First-principles data

Within TASK, an O interstitial near where Al2O3 meets the (0001) face of Al0.25Ga0.75N (4.8 Å into the Al0.25Ga0.75N from interface 1, the Ga face, (0001), of Al0.25Ga0.75N against Al2O3, bonded to 2 Al + 2 Ga at charge +2, bonded to 3 Al at charge -2) (remark: one site in one model; shallow levels aren't counted; includes a wider rearrangement of the stack; the defect moves or rebonds away from this site) is found to have an equilibrium trap charge state with the Fermi level at Ev of Al0.25Ga0.75N of 2 e and a most stable defect charge when the Fermi energy is at the bottom of the Al0.25Ga0.75N conduction band of -2 e.

Within TASK, an O vacancy near the SiO2/polar-Al0.25Ga0.75N interfaces (2.6 Å into the amorphous SiO2 from interface 1, the metal face, (0001), of Al0.25Ga0.75N against SiO2, at a site bonded to 2 Si) (remark: one site in one model; shallow levels aren't counted) is found to have an equilibrium trap charge state with the Fermi level at Ev of Al0.25Ga0.75N of 2 e and a most stable defect charge when the Fermi energy is at the bottom of the Al0.25Ga0.75N conduction band of 0.00 e.

Within hybrid DFT (HSE06), a nitrogen dangling bond with two Si neighbours and one Al neighbour plus an added F atom, near the interface of Si3N4 grown on the polar faces of Al0.25Ga0.75N (1.1 Å into the amorphous Si3N4 from interface 1, the metal face, (0001), of Al0.25Ga0.75N against Si3N4) (remark: one site in one model; shallow levels aren't counted; a lower structure may be missing; the passivant doesn't stay bonded at the defect; the defect moves or rebonds away from this site; a nearby site is lower; a lower state of another sort isn't counted) is found to have an equilibrium trap charge state with the Fermi level at Ev of Al0.25Ga0.75N of 0.00 e and a most stable defect charge when the Fermi energy is at the bottom of the Al0.25Ga0.75N conduction band of -2 e.